DFT results

According to PBE, silver metaphosphate (#167) (remark: doubtful) has an electronic DOS in a window of about ±0.2 eV centered on the Fermi energy of 0.197 states/eV per atom. At the rev-vdW-DF2 level, Co4HfSc (#216) shows an electronic DOS in a window of about ±0.2 eV centered on the Fermi energy of 1.091 states/eV per atom. According to PBEsol, CsGaRe2O6 (P4/mmm) has an electronic DOS in a window of about ±0.2 eV centered on the Fermi energy of 0.582 states/eV per atom and a spin polarisation in the vicinity of the Fermi level of -15.24 %. According to PBE, ZnGeSi2P4 (#82) has an electronic DOS in a window of about ±0.2 eV centered on the Fermi energy of 0.247 states/eV per atom. At the PBEsol level, Ru3Ir5 (Amm2) (+1.2% biaxial strain in the (001) plane) (remark: doubtful: the k-mesh, or the interpolation on it, may be too coarse) shows an electronic DOS in a window of about ±0.2 eV centered on the Fermi energy of 0.979 states/eV per atom. At the LDA level, Cu3Mg2CdSb4 (P-42m) shows an electronic DOS in a window of about ±0.2 eV centered on the Fermi energy of 0.397 states/eV per atom. At the LDA level, WNbS3Se (#156) shows an electronic DOS in a window of about ±0.2 eV centered on the Fermi energy of 0.458 states/eV per atom. At the PBEsol level, Pd2BaCSe (#99) shows an electronic DOS in a window of about ±0.2 eV centered on the Fermi energy of 0.360 states/eV per atom. According to PBEsol, AlFeMnAs (#4) (+1% uniaxial strain along [100]) has an electronic DOS in a window of about ±0.2 eV centered on the Fermi energy of 0.607 states/eV per atom, a spin polarisation in the vicinity of the Fermi level of -59.78 %, a largest local magnetic moment (spin contribution) of 1.920 μB, an E(ε) − E(0) of 0.921 meV atom⁻¹ and a longitudinal stress in uniaxial tension (+) or compression (−) of 2.308 GPa. According to vdW-DF-C09, CuGeO2 (#129) has an electronic DOS in a window of about ±0.2 eV centered on the Fermi energy of 0.311 states/eV per atom. At the PBEsol level, α-VSr2O4 (#139) shows an electronic DOS in a window of about ±0.2 eV centered on the Fermi energy of 0.322 states/eV per atom, a spin polarisation in the vicinity of the Fermi level of 81.90 % and a largest local magnetic moment (spin contribution) of 0.740 μB. According to RPBE, PdNi2Si6 (I4/mmm) (at 4.5 GPa) has an electronic DOS in a window of about ±0.2 eV centered on the Fermi energy of 0.303 states/eV per atom. At the optB88-vdW level, TiNbO4 (P-4m2) (at 1.5 GPa) shows an electronic DOS in a window of about ±0.2 eV centered on the Fermi energy of 0.712 states/eV per atom, a spin polarisation in the vicinity of the Fermi level of 84.25 % and a largest local magnetic moment (spin contribution) of 0.482 μB. According to PBEsol, Mo2N (R-3m) has an electronic DOS in a window of about ±0.2 eV centered on the Fermi energy of 0.575 states/eV per atom and a Fermi velocity averaged over the Fermi surface of 4.029 10⁵ m/s. According to PBE, IrFeP (#38) has an electronic DOS in a window of about ±0.2 eV centered on the Fermi energy of 0.394 states/eV per atom, a spin polarisation in the vicinity of the Fermi level of -59.58 % and a largest local magnetic moment (spin contribution) of 2.353 μB. According to r²SCAN, B2NSb (#156) has an electronic DOS in a window of about ±0.2 eV centered on the Fermi energy of 0.213 states/eV per atom and a Fermi velocity averaged over the Fermi surface of 4.155 10⁵ m/s.